First-principles data

* S/Ni(100) with 16.7 S atoms nm⁻² adsorbed on the originally clean surface, removal of one surface atom as Ni(g), 0.96 nm² cell: r2SCAN+rVV10 (remark: not checked against measurements; a rebuilt layer, which a real surface needn't reach; an upper bound; its electronic state is in doubt) E$_{rem}$, lowest value among the sites found, any ligands sourced from the surface 4.66 eV
* initially bare Cu(100), after adsorbing 3.9 Br per nm², removal of one surface atom as Cu(g), 1.01 nm² cell: RPBE//r2SCAN+rVV10 (remark: not checked against measurements; an upper bound) E$_{rem}$, lowest value among the sites found, any ligands sourced from the surface 3.22 eV
* F/Mo(100) with 7.6 F atoms nm⁻² adsorbed on the originally clean surface, removal of one surface atom as MoF4(g), 0.79 nm² cell: r2SCAN+rVV10 (remark: not checked against measurements; an upper bound; r2SCAN+rVV10's magnetism here may be an artefact) E$_{rem}$, lowest value among the sites found, any ligands sourced from the surface 7.53 eV
* fully dehydroxylated, siloxane-bridged α-quartz SiO$_2$(0001) following uptake of 1.4 HCl/nm² on the clean surface, removal of one surface atom as H2O(g), 1.44 nm² cell: RPBE//r2SCAN+rVV10 (remark: not checked against measurements; a rebuilt layer, which a real surface needn't reach; an upper bound) E$_{rem}$, lowest value among the sites found, any ligands sourced from the surface 4.81 eV
* Si(100)-(2×1), with one Cl on each dimer atom, after replacing 3.4 Cl per nm² by F, removal of one surface atom as SiF(g), 1.18 nm² cell: rev-vdW-DF2//r2SCAN+rVV10 (remark: not checked against measurements; an upper bound) E$_{rem}$, lowest value among the sites found, any ligands sourced from the surface 5.58 eV
* initially bare amorphous HfO$_2$ surface at an adsorbed HBr coverage of 10.0 nm⁻², removal of one surface atom as H2O(g), 1.20 nm² cell: r2SCAN+rVV10 (remark: not checked against measurements; a rebuilt layer, which a real surface needn't reach; an upper bound; one patch of a glass that a learned potential made) E$_{rem}$, lowest value among the sites found, any ligands sourced from the surface 1.13 eV
* initially bare Si0.5Ge0.5(100), with buckled dimers (p(2×2)), after adsorbing 8.2 Br per nm², removal of one surface atom as GeBr4(g), 1.23 nm² cell: RPBE//r2SCAN+rVV10 (remark: not checked against measurements; a rebuilt layer, which a real surface needn't reach; an upper bound; one random arrangement of the alloy) E$_{rem}$, lowest value among the sites found, any ligands sourced from the surface 1.25 eV
* rearranged hydroxyl-terminated (OH) hexagonal La$_2$O$_3$(0001) slab after HCl adsorption at 0.8 molecules nm⁻², removal of one surface atom as H2O(g), 1.20 nm² cell: RPBE//r2SCAN+rVV10 (remark: not checked against measurements; an upper bound) E$_{rem}$, lowest value among the sites found, any ligands sourced from the surface 0.95 eV
* initially clean monoclinic ZrO$_2$(-111) with 5.3 HF per nm² adsorbed, removal of one surface atom as H2O(g), 1.33 nm² cell: HSE06//r2SCAN+rVV10 (remark: not checked against measurements; a rebuilt layer, which a real surface needn't reach; an upper bound) E$_{rem}$, lowest value among the sites found, any ligands sourced from the surface 1.01 eV
* 4H-SiC(0001), with one H on each top Si atom, after adsorbing 24.4 O per nm², removal of one surface atom as SiH(g), 0.98 nm² cell: rev-vdW-DF2//r2SCAN+rVV10 (remark: not checked against measurements; a rebuilt layer, which a real surface needn't reach; an upper bound; on the hexagonally stacked one of this polytype's two terraces) E$_{rem}$, lowest value among the sites found, any ligands sourced from the surface 10.43 eV
* structurally rearranged OH-functionalized amorphous InGaZnO$_4$ that has adsorbed 3.4 HF molecules per square nanometer, removal of one surface atom as H2O(g), 1.16 nm² cell: RPBE//r2SCAN+rVV10 (remark: not checked against measurements; a rebuilt layer, which a real surface needn't reach; an upper bound; one patch of a glass that a learned potential made) E$_{rem}$, lowest value among the sites found, any ligands sourced from the surface 0.68 eV
* I/Pt(111) with 3.7 I atoms nm⁻² adsorbed on the originally clean surface, removal of one surface atom as PtI2(g), 0.80 nm² cell: RPBE//r2SCAN+rVV10 (remark: not checked against measurements; an upper bound) E$_{rem}$, lowest value among the sites found, any ligands sourced from the surface 3.81 eV
* O-covered TiN(100) at a coverage of 22.4 O atoms/nm², starting from the clean surface, removal of one surface atom as NO(g), 0.71 nm² cell: rev-vdW-DF2//r2SCAN+rVV10 (remark: not checked against measurements; a rebuilt layer, which a real surface needn't reach; an upper bound; the slab may be too thin) E$_{rem}$, lowest value among the sites found, any ligands sourced from the surface 5.64 eV
* initially bare Al(100), after adsorbing 12.6 O per nm², removal of one surface atom as Al(g), 1.27 nm² cell: RPBE//r2SCAN+rVV10 (remark: not checked against measurements; a rebuilt layer, which a real surface needn't reach; an upper bound) E$_{rem}$, lowest value among the sites found, any ligands sourced from the surface 5.10 eV
* Br-covered RuAl(110) at a coverage of 8.0 Br atoms/nm², starting from the clean surface, removal of one surface atom as Ru(g), 1.00 nm² cell: RPBE//r2SCAN+rVV10 (remark: not checked against measurements; an upper bound; r2SCAN+rVV10's magnetism here may be an artefact) E$_{rem}$, lowest value among the sites found, any ligands sourced from the surface 6.05 eV
* initially bare InP(110), after adsorbing 2.7 H per nm², removal of one surface atom as PH3(g), 1.47 nm² cell: RPBE//r2SCAN+rVV10 (remark: not checked against measurements; an upper bound) E$_{rem}$, lowest value among the sites found, any ligands sourced from the surface 0.36 eV
* initially bare Ru(0001), after adsorbing 7.9 F per nm², removal of one surface atom as RuF(g), 0.76 nm² cell: RPBE//r2SCAN+rVV10 (remark: not checked against measurements; an upper bound) E$_{rem}$, lowest value among the sites found, any ligands sourced from the surface 5.70 eV
* AlN(10-10), with one OH on each top Al and one H on each top N, after adsorbing 8.6 HCl per nm², removal of one surface atom as NH3(g), 0.93 nm² cell: r2SCAN+rVV10 (remark: not checked against measurements; a rebuilt layer, which a real surface needn't reach; an upper bound; the starting surface has a lower form) E$_{rem}$, lowest value among the sites found, any ligands sourced from the surface 1.65 eV
* initially bare CoSi2(111), ending in a Si-Co-Si trilayer, after adsorbing 12.8 H per nm², removal of one surface atom as SiH4(g), 1.10 nm² cell: RPBE//r2SCAN+rVV10 (remark: not checked against measurements; an upper bound) E$_{rem}$, lowest value among the sites found, any ligands sourced from the surface 1.47 eV
* structurally rearranged OH-functionalized amorphous Al$_2$O$_3$ that has adsorbed 3.6 HF molecules per square nanometer, removal of one surface atom as H2O(g), 1.11 nm² cell: rev-vdW-DF2//r2SCAN+rVV10 (remark: not checked against measurements; a rebuilt layer, which a real surface needn't reach; an upper bound; one patch of a glass that a learned potential made) E$_{rem}$, lowest value among the sites found, any ligands sourced from the surface 0.74 eV
* Ge(111), with one H on each top Ge atom, after replacing 2.4 H per nm² by I, removal of one surface atom as GeI2(g), 1.25 nm² cell: rev-vdW-DF2//r2SCAN+rVV10 (remark: not checked against measurements; an upper bound) E$_{rem}$, lowest value among the sites found, any ligands sourced from the surface 4.45 eV
* otherwise bare In$_2$O$_3$(111) slab in the bixbyite structure carrying 6.8 adsorbed HCl per nm², removal of one surface atom as InCl3(g), 1.78 nm² cell: rev-vdW-DF2//r2SCAN+rVV10 (remark: not checked against measurements; a rebuilt layer, which a real surface needn't reach; an upper bound) E$_{rem}$, lowest value among the sites found, any ligands sourced from the surface 1.72 eV
* Cl/Ag(100) with 6.0 Cl atoms nm⁻² adsorbed on the originally clean surface, removal of one surface atom as Ag(g), 1.33 nm² cell: r2SCAN+rVV10 (remark: not checked against measurements; an upper bound) E$_{rem}$, lowest value among the sites found, any ligands sourced from the surface 3.60 eV
* Cl-covered GaAs(110) at a coverage of 11.8 Cl atoms/nm², starting from the clean surface, removal of one surface atom as AsCl3(g), 1.35 nm² cell: RPBE//r2SCAN+rVV10 (remark: not checked against measurements; a rebuilt layer, which a real surface needn't reach; an upper bound) E$_{rem}$, lowest value among the sites found, any ligands sourced from the surface 0.30 eV